[r²SCAN+rVV10 with HSE06 band edges] film of CaSe(100) on BaMg2Bi2(0001), coincidence cell 2: valence offset (film less substrate) = -2.17 eV, conduction offset (film less substrate) = 0.105 eV
[r²SCAN+rVV10 with HSE06 band edges] P63/mmc GaS(0001) on P-3m1 Ge2Sb2Te5(0001): valence offset (film less substrate) = -1.45 eV, conduction offset (film less substrate) = 0.496 eV
[r²SCAN+rVV10 with HSE06 band edges] Fm-3m CaF2(110) on Pm-3m K3OI(110): valence offset (film less substrate) = -6.37 eV, conduction offset (film less substrate) = 0.772 eV
[r²SCAN+rVV10 with HSE06 band edges] film of CaF2(111) on BiOCl(001): valence offset (film less substrate) = -1.33 eV, conduction offset (film less substrate) = 4.80 eV
[r²SCAN+rVV10 with HSE06 band edges] film of Li2O(111) on SrZnO2(100), coincidence cell 2: valence offset (film less substrate) = -0.403 eV, conduction offset (film less substrate) = 2.41 eV
[r²SCAN+rVV10 with HSE06 band edges] film of ferroelectric orthorhombic ZrO2(100) on Sb2Te3(0001): valence offset (film less substrate) = -3.05 eV, conduction offset (film less substrate) = 2.24 eV
[r²SCAN+rVV10 with HSE06 band edges] film of Mg4Ta2O9(0001) on CdTe(111)B: valence offset (film less substrate) = -2.90 eV, conduction offset (film less substrate) = 1.70 eV
[r²SCAN+rVV10 with HSE06 band edges] Fm-3m BaF2(111) on R3m InGaZnO4(11-20): valence offset (film less substrate) = -2.98 eV, conduction offset (film less substrate) = 2.87 eV
[r²SCAN+rVV10 with HSE06 band edges] F-43m BAs(110) on F-43m CdS(110): valence offset (film less substrate) = 1.74 eV, conduction offset (film less substrate) = 1.38 eV
[r²SCAN+rVV10 with HSE06 band edges] film of cubic CdSe(110) on RbTbSe2(10-14) (remark: 4f levels left out): valence offset (film less substrate) = -0.0236 eV, conduction offset (film less substrate) = -1.17 eV
[r²SCAN+rVV10 with HSE06 band edges] film of ZrS3(001) on Zn2PN3(100): valence offset (film less substrate) = -1.00 eV, conduction offset (film less substrate) = -3.25 eV
[r²SCAN+rVV10 with HSE06 band edges] film of InGaSb2(001) [zincblende (100)] on Ge(100): valence offset (film less substrate) = -0.137 eV, conduction offset (film less substrate) = -0.695 eV
[r²SCAN+rVV10 with HSE06 band edges] film of GeSe(100) on GeAsSe(001): valence offset (film less substrate) = 1.10 eV, conduction offset (film less substrate) = 0.156 eV
[r²SCAN+rVV10 with HSE06 band edges] film of SrO(100) on SiC(110) [F-43m]: valence offset (film less substrate) = -0.221 eV, conduction offset (film less substrate) = 2.33 eV
[r²SCAN+rVV10 with HSE06 band edges] film of KTaO3(110) on cubic HfO2(110): valence offset (film less substrate) = -0.787 eV, conduction offset (film less substrate) = -2.79 eV
[r²SCAN+rVV10 with HSE06 band edges] film of ε-GaSe(0001) on HfSe2(0001): valence offset (film less substrate) = 0.402 eV, conduction offset (film less substrate) = 1.18 eV
[r²SCAN+rVV10 with HSE06 band edges] film of CdZnTe2(100) [zincblende (110)] on MgGeP2(110): valence offset (film less substrate) = 0.123 eV, conduction offset (film less substrate) = -0.434 eV
[r²SCAN+rVV10 with HSE06 band edges] film of SnS2(0001) on InSe(0001) [P63/mmc]: valence offset (film less substrate) = -1.45 eV, conduction offset (film less substrate) = -0.292 eV
[r²SCAN+rVV10 with HSE06 band edges] Fm-3m KCl(110) on R-3m RbLaSe2(10-14): valence offset (film less substrate) = -2.40 eV, conduction offset (film less substrate) = 1.32 eV
[r²SCAN+rVV10 with HSE06 band edges] film of SiO2(100) [P41212] on MgNb2O6(010): valence offset (film less substrate) = 0.125 eV, conduction offset (film less substrate) = 2.50 eV
[r²SCAN+rVV10 with HSE06 band edges] P42/mnm MgF2(110) on Fm-3m CaF2(110), fit 3: valence offset (film less substrate) = -0.424 eV, conduction offset (film less substrate) = -0.285 eV
[r²SCAN+rVV10 with HSE06 band edges] Fm-3m SrTe(100) on P4/ncc Sr3SiO5(101): valence offset (film less substrate) = 2.03 eV, conduction offset (film less substrate) = -1.38 eV
[r²SCAN+rVV10 with HSE06 band edges] film of GaAs(111)A on BaMg2Sb2(0001), coincidence cell 2: valence offset (film less substrate) = 0.128 eV, conduction offset (film less substrate) = 0.268 eV
[r²SCAN+rVV10 with HSE06 band edges] film of ZnF2(100) on Sr2Nb2O7(010): valence offset (film less substrate) = -1.81 eV, conduction offset (film less substrate) = 0.294 eV
[r²SCAN+rVV10 with HSE06 band edges] film of SrF2(111) on TbPO4(100) (remark: 4f levels left out): valence offset (film less substrate) = -0.763 eV, conduction offset (film less substrate) = 0.399 eV
[r²SCAN+rVV10 with HSE06 band edges] Fm-3m CsF(100) on I4/m Ba2CaWO6(110): valence offset (film less substrate) = -1.79 eV, conduction offset (film less substrate) = 1.31 eV
[r²SCAN+rVV10 with HSE06 band edges] film of KF(100) on Bi2SiO5(100): valence offset (film less substrate) = -2.49 eV, conduction offset (film less substrate) = 2.17 eV
[r²SCAN+rVV10 with HSE06 band edges] film of SrF2(110) on cubic GaN(110): valence offset (film less substrate) = -3.74 eV, conduction offset (film less substrate) = 2.33 eV
[r²SCAN+rVV10 with HSE06 band edges] film of LiF(100) on Si(110), coincidence cell 4: valence offset (film less substrate) = -5.67 eV, conduction offset (film less substrate) = 5.06 eV
[r²SCAN+rVV10 with HSE06 band edges] film of NaErS2(10-14) on AlGaAs2(001) [zincblende (100)] (remark: 4f levels left out): valence offset (film less substrate) = -1.89 eV, conduction offset (film less substrate) = -0.506 eV
[r²SCAN+rVV10 with HSE06 band edges] R-3c LaAlO3(11-20) on F-43m ZnTe(110): valence offset (film less substrate) = -3.03 eV, conduction offset (film less substrate) = 0.176 eV
[r²SCAN+rVV10 with HSE06 band edges] P2/c YTaO4(001) on C2/c Nb2O5(100): valence offset (film less substrate) = 0.0495 eV, conduction offset (film less substrate) = 1.58 eV